Relaxed structures from a DFT study of the aqueous cleavage of the Zr-N bond of ZrF3-NHZr(OH)3 (a cluster model of the oxidised surface of a nitride of Zr) by acid hydrolysis with H3O⁺; 3 further explicit waters, hydrolysis

They can include metastable forms and fragments. Learned potentials proposed many of the starting structures.

The reactants' complex (3 F, 13 H, 1 N, 7 O and 2 Zr atoms, charge +1, singlet), relaxed in B3LYP-D4 in a continuum of water:
26
pbc="F F F"
O -0.735 -0.716 -1.545
Zr 0.963 -0.776 -0.395
O 0.264 -1.834 1.184
O 2.914 -0.843 -0.063
N 0.408 1.142 0.628
Zr -1.587 1.719 1.557
F -0.801 2.172 3.303
F -1.462 3.554 0.856
F -3.52 1.735 1.995
O 1.39 -2.567 -1.767
O 1.685 0.601 -2.129
O -2.299 0.954 -0.412
O -1.627 -0.42 2.234
H -0.797 -0.735 -2.511
H 0.837 -2.258 1.841
H 3.733 -0.825 -0.575
H 1.079 1.254 1.4
H 0.819 -2.801 -2.516
H 1.054 1.166 -2.603
H -1.745 0.271 -0.937
H 2.502 1.117 -2.035
H 0.635 1.9 -0.026
H -3.237 0.754 -0.551
H 2.291 -2.852 -1.989
H -1.853 -0.651 3.148
H -0.911 -1.061 1.909
